When RuSbAs (Pmn2₁, no. 31) (-1% biaxial strain in the (010) plane) is calculated with GGA-PBE, the atomic volume is 19 A^3/atom.
We ran GGA-PBEsol on Li2ZrN2 (P-3m1) (+3% uniaxial strain along [11-20], other dimensions held) and found that its average nearest-neighbour interatomic distance is 2.108 Å, its shortest Li–X distance (X in the first shell) is 2.077 Å and its distance from lithium to the furthest atom in its first coordination sphere is 2.307 Å.
When TaNiSi₂ (P4/mmm, no. 123) is calculated with GGA-PBEsol, the D_calc is 9.331 g cm⁻³, the average nearest-neighbour interatomic distance is 2.613 Å, the lattice parameter a is 3.874 Å, the unit-cell parameter c is 3.508 Å and the avg. NN distance at the Ta site (12 neighbors) is 2.655 Å.
We ran GGA-PBE on SrZrNi₂Ga₂ (Imm2, no. 44) (at 0.5 GPa) and found that its lattice parameter a is 3.877 Å, its lattice parameter b is 8.060 Å, its unit-cell parameter c is 7.335 Å, its D_calc is 6.312 g cm⁻³, its average nearest-neighbour interatomic distance is 2.589 Å and its avg. NN distance at the Ni site (2 neighbors) is 2.470 Å.
When ScGaN₂ (R-3m, no. 166) (+1% biaxial strain in the (0001) plane, other dimensions held) is calculated with GGA-PBEsol, the lowest zone-centre optic mode frequency (negative when imaginary) is 128.3 1/cm and the ⟨ε∞⟩ is 9.098.
We ran GGA-PBEsol on Cs₂PbO₃ (Cmcm, no. 63) and found that its ΔEf is -1.3 eV atom⁻¹.
We ran GGA-PBEsol on Fe₄N (tetrairon nitride) (Pm-3m, no. 221) and found that its D_calc is 7.784 g cm⁻³. Measurements on it find a density of 7.21 g/cm³ (roaldite, γ').
When B₂NAs (P-6m2, no. 187) (on the lattice of B2NP) is calculated with HSE06 hybrid DFT, the computed band gap is 0.0 eV.
We ran GGA-PBE on Tm₂Co₂Hg (P4/mbm, no. 127) and found that its ΔEf is -0.3 eV atom⁻¹.
We ran GW (G₀W₀@PBE) on TiO₂ (titania) (I4₁/amd, no. 141) (on the lattice of HfO2) and found that its computed Eg (direct) is 3.132 eV. As measured, unstrained TiO2 (anatase, I41/amd) has a smallest direct gap of 3.5 eV.
We ran vdW-DF-cx on WSeTe (P-6m2, no. 187) (+2% biaxial strain in the (0001) plane) (remark: doubtful) and found that its hole effective mass mh* harmonically averaged over directions is 0.760 m_0.
When a sheet of Sn3S4Se2 is calculated with GLLB-SC, the hole effective mass mh* harmonically averaged over directions is 0.527 m_0.
When LuLaPCl (R3m) is calculated with SevenNet-0 (machine-learned potential), the lowest zone-centre optic mode frequency (negative when imaginary) is 92.91 1/cm.
When CsLiTa₂O₆ (Fm-3m, no. 225) is calculated with GGA-PBE, the ΔEf is -2.4 eV atom⁻¹.
We ran r2SCAN meta-GGA on CrWN₂ (Pmm2, no. 25) (+1% uniaxial strain along [010]) and found that its computed band gap is 0.0 eV.
When MgZnO2 (Cm) (+1.5% uniaxial strain along [001]) is calculated with r2SCAN meta-GGA, the average electron effective mass is 0.29 m_0.